When an In atom (bonded to 6 O; to 5 O without the defect; 3.07 Å from the defect) at an O vacancy (charge +2; the missing O was bonded to 2 In and 1 Ga; nearest metals In at 2.1 Å, Ga at 2.4 Å, In at 2.8 Å, In at 3.1 Å and In at 3.5 Å) in a-In-Ga-O (cation ratio In:Ga = 3:1) is calculated with r2SCAN (remark: not checked against measurements; a learned potential made the glass; includes a lasting rearrangement of the glass; without the cell's charged background, about 0.2 eV higher per unit of positive charge; with the core hole its sign may differ), the initial-state In 1s binding energy relative to the average for indium in the defect-free film is 0.35 eV and the In 1s BE shift (initial state only, same atom, defective minus pristine) is -0.23 eV.

We ran HSE06 ΔSCF on r2SCAN geometries on an O atom (neighbours Ga at 2.01 Å (which has 5 O), In at 2.11 Å (5 O), In at 2.17 Å (6 O); 2.05 Å from the defect) at an O vacancy (charge +2; the missing O was bonded to 3 In and 1 Ga; nearest metals In at 2.0 Å, In at 2.2 Å, Ga at 2.8 Å, In at 2.8 Å and In at 3.5 Å) in amorphous InGaZnO₄ cooled from the melt at 270 K/ps (remark: not checked against measurements; a learned potential made the glass; the structure isn't a minimum in HSE06; includes a lasting rearrangement of the glass; without the cell's charged background, about 0.2 eV higher per unit of positive charge) and found that its XPS chemical shift ΔE_b of the O 1s level relative to its mean in the defect-free film is -0.14 eV.

We ran PBEsol ΔSCF on HSE06 geometries on a Hf atom (bonded to 7 O at 2.03 to 2.28 Å; 6.4 Å into the orthorhombic Hf0.5Zr0.5O2 from the interface) in a stack of o-Hf₀.₅Zr₀.₅O₂(100) on a-Al₂O₃ (remark: atoms' shifts narrowly missed their lab check; one small model of the interface; the alloy is an ordered stand-in; the frozen core made Hf's shifts 21% too large in test molecules) and found that its Hf 4f core-level shift relative to the mean binding energy inside orthorhombic Hf₀.₅Zr₀.₅O₂ is 0.03 eV, its initial-state part of the Hf 4f shift (relative to the mean line inside the orthorhombic Hf0.5Zr0.5O2) is 0.03 eV and its final-state (screening) part of the Hf 4f shift (relative to the mean line inside the orthorhombic Hf0.5Zr0.5O2) is 0.00 eV.

We ran PBEsol on Al in place of W in the W(110)/Al₂O₃ (amorphous)/W(110) heterostructure with a surplus of 6.2 O per nm² (outermost electrode layer at interface 1, site coordinated by 2 O + 6 W, 8.8×10¹³ cm⁻²) (remark: one site in one model; includes a wider rearrangement of the stack; another form of the defect shifts it differently; only its sign was checked against measurements) and found that its shift of the metal/oxide barrier for electrons (positive toward higher effective work function) is 0.61 eV.

We ran optB88-vdW//rev-vdW-DF2 on AlH(CH₃)₂Br* ⟶ AlH(CH₃)₂* + Br* at the Al-terminated (110) facet of γ-phase TiAl (remark: this method puts whole depositions too far uphill; a bond is so stretched that an adsorbate may be little more than its pieces) and found that its Δ_rE for separately adsorbed species is 0.04 eV.

We ran binary-encounter-Bethe (BEB) theory on Hartree-Fock orbitals with an ωB97M-V threshold on gaseous Mo(MeCp)2 (name: bis(methylcyclopentadienyl)molybdenum) (remark: not checked against measurements; Hartree-Fock's electronic state may differ from DFT's) and found that its maximum total electron-impact ionization cross section is 32.8 Å² and its electron energy at the peak of the ionisation cross section is 72 eV.

When tris(cyclopentadienyl)lanthanum adsorbed on amorphous SiO₂ with 4.1 OH/nm² (1.45 nm² of surface per supercell) is calculated with transition-state theory on r2SCAN+rVV10 (remark: not checked against measurements; one patch of a glass that a learned potential made; the slab has a lower form), the E_a(molecular desorption, 250 °C) in the Arrhenius rate law is 1.39 eV, the log10 of the pre-exponential for desorption of the adsorbed molecule without reaction, in s⁻¹, at 250 °C is 18.0, the log10 of the molecular desorption rate constant in s⁻¹ at 150 °C is 1.3, the log10 of the molecular desorption rate constant in s⁻¹ at 250 °C is 4.5, the log10 of the molecular desorption rate constant in s⁻¹ at 350 °C is 6.7 and the log10 of the molecular desorption rate constant in s⁻¹ at 450 °C is 8.2.

We ran RPBE//rev-vdW-DF2 on Ru(101̄5) with adsorbed H₂O (remark: the same calculation in rev-vdW-DF2 missed its lab check) and found that its adsorption energy (negative values indicate binding) is -0.41 eV.

We ran binary-encounter-Bethe (BEB) theory on Hartree-Fock orbitals with an ωB97M-V threshold on gaseous TiCl3(OEt) (name: trichloro(ethoxo)titanium) (remark: not checked against measurements; Hartree-Fock's electronic state may differ from DFT's) and found that its maximum total electron-impact ionization cross section is 18.0 Å² and its electron energy at the peak of the ionisation cross section is 78 eV.

When Rh (Fm3̄m) ((100) biaxial tension, equal in-plane strains, zero out-of-plane normal stress) is calculated with r2SCAN (remark: not checked against measurements; run without spin, though a magnetic state lies lower at the highest stress; in r2SCAN an instability sets in before the peak), the theoretical biaxial strength at the first true-stress peak is 23.5 GPa, the nominal equibiaxial strain at the stress maximum is 9.3 % and the σ_ideal/M_biaxial is 0.049.

When a surface Si atom (bonded to 3 Si, and to Hf of the adsorbate; 1.1 Å below the adsorbate-free surface's top heavy atom) beside reacted HfCl4 (split into Cl3Hf (on Si) and Cl (on Si)) on bare Si(111), with adatoms and rest atoms (2×2) (at a coverage of 0.65/nm²) is calculated with HSE06 ΔSCF on r2SCAN+rVV10 geometries (remark: its lab check passed, but had no case like this; the real surface's full reconstruction is left out; other products may be lower), the BE(Si 2p3/2) relative to E_vac of the surface prior to adsorption (single-line experimental calibration) is 103.90 eV and the ΔE_B(Si 2p3/2) relative to the substrate line is -0.20 eV.

When the reaction Ti(NH)Cl3* → Ti(HCl)NCl2* on N/Ti-terminated TiN(100) is calculated with r2SCAN+rVV10//rev-vdW-DF2 (remark: the same calculation in rev-vdW-DF2 missed its lab check), the activation barrier relative to the adsorbed reactant is 2.70 eV.